{"compound": "cubic RhPSe", "space_group": "P213, cubic", "system": "Cl incorporated on the Se sublattice (ClSe), in the growth that favours it most", "method": "r2SCAN with HSE06 band edges", "remark": "further charges may be stable", "energy of defect formation with the Fermi level at the gap centre [eV]": 1.31}
{"compound": "(10-11)-oriented rhombohedral Ru2Pt3 surface", "space_group": "R-3m, rhombohedral", "system": "outermost layer a half-occupied layer of Pt, subsurface Ru, Pt and Pt", "method": "r²SCAN", "isotropic surface stress f (tensile positive) [N/m]": 3.4}
{"compound": "(100)-oriented cubic ordered Sn0.125Ge0.875 surface", "space_group": "P-43m, cubic", "system": "outermost layer a half-occupied layer of SnGe, subsurface 2 Ge", "method": "r²SCAN", "isotropic surface stress f (tensile positive) [N/m]": 1.4}
{"compound": "(001)-oriented beta-Cu2P2O7 surface", "space_group": "C2/m, monoclinic", "system": "outermost layer a half-occupied layer of Cu, subsurface 2 O, from the bulk band edges", "method": "HSE06", "E_vac − E_VBM [eV]": 8.32}
{"compound": "2H-AlN", "system": "Ga–Ge complex (GaAl–GeAl)", "method": "r²SCAN", "E_bind (Ga_Al^{0} + Ge_Al^{+} → (Ga_Al–Ge_Al)^{+}, > 0 is attractive) [eV]": 0.02, "E_bind (Ga_Al^{0} + Ge_Al^{-} → (Ga_Al–Ge_Al)^{-}, > 0 is attractive) [eV]": 0.02}
{"compound": "orthorhombic Sr2MgSb2", "space_group": "Cmc21, orthorhombic", "system": "Al incorporated on the Mg sublattice (AlMg)", "method": "HSE06", "(+/0) CTL above the VBM [eV]": 1.34, "(+/0) CTL below the CBM [eV]": 0.02}
{"compound": "(100)-oriented monoclinic Se2O5 surface", "space_group": "P21/c, monoclinic", "system": "outermost layer 2 O, subsurface 3 O", "method": "r2SCAN+rVV10", "isotropic surface stress f (tensile positive) [N/m]": 0.0}
{"compound": "(103)-oriented tetragonal LuCoC surface", "space_group": "P42/mmc, tetragonal", "system": "outermost layer a half-occupied layer of Co, subsurface Lu, CoC1.5 (out of CoC2) and Lu and, on the other side, outermost layer 0.5 C (out of CoC2), subsurface a half-occupied layer of Co and Lu", "method": "r²SCAN", "average surface energy [J/m2]": 2.24, "average of the principal surface stresses (mean of both faces, tension positive) [N/m]": 0.7}
{"compound": "Y2ZnO4", "space_group": "C2/m", "system": "interstitial O", "method": "r2SCAN with HSE06 band edges", "zero-phonon line for electron capture in charge state -1 [eV]": 3.11, "reorganization energy for electron capture by the q = -1 defect [eV]": 1.28, "mean phonon energy of the q → q − 1 electron-capture transition with q = -1 [meV]": 44, "Huang–Rhys factor S (lower bound, electron capture, q = -1)": 29.2, "classical energy barrier to non-radiative electron capture by the defect in charge state -1 [eV]": 0.66, "photoluminescence peak energy for radiative recombination of a conduction-band electron with the defect in charge state -1 [eV]": 1.84}
{"compound": "(010)-oriented orthorhombic Sr2CoRhO5 surface", "space_group": "Cmc21, orthorhombic", "system": "outermost layer a half-occupied layer of O, subsurface Co", "method": "r2SCAN+U", "outward relaxation of surface O atoms relative to the slab center [angstrom]": -0.11}
{"compound": "orthorhombic AsS", "space_group": "Pbcn, orthorhombic", "system": "N incorporated on the S sublattice (NS), site 8d at 0.11 0.39 0.54, in the growth that favours it most", "method": "r2SCAN+rVV10 with HSE06 band edges", "E_f(q = 0, E_F = E_VBM) [eV]": 2.88, "E_f(q = -1, E_F = E_VBM) [eV]": 2.94}
{"compound": "(0001)-oriented hexagonal Cs3Nb2Cl9 surface", "space_group": "P63/mmc, hexagonal", "system": "outermost layer Cs, subsurface 3 Cl, from the bulk band edges", "method": "HSE06", "electron affinity χ [eV]": 3.29}